Formula, Case, Functional, Remark, Vertical charge transition level above the GaN VBM (charge +1 → +2) [eV], "Reorganization energy in the final charge state, q = +1 → +2 [eV]", "Mass-weighted atomic displacement on charge capture or emission, ΔQ (+2/+1) [amu^½ Å]"
near-interface O vacancy in Al2SiO5/GaN(0001), "3.3 Angstrom into the amorphous Al2SiO5 layer from interface 1, the Ga-face (0001) GaN/Al2SiO5 interface, site bonded to 2 Al, 1 Si", HSE06, one site in one model; one charge is only metastable; includes a wider rearrangement of the stack; not converged with the cell's size; a lower structure may be missing; this method missed its lab check; includes rebonding, 0.02, 4.42, 14.6